Calculated properties

V$_{Ba}^{×}$ in barium bismuth oxide (Ba$_4$Bi$_2$O) [I4mm, no. 107] was studied in r²SCAN+rVV10, where its vacancy-induced change in total magnetic moment equals 0.00 Bohr magnetons.
Within r2SCAN meta-GGA, V$_{Ni}^{×}$ in W-Ni-Pd compound W$_3$Ni$_4$Pd$_4$ [C2/m, no. 12] is found to have a vacancy-induced change in total magnetic moment of 0.00 Bohr magnetons.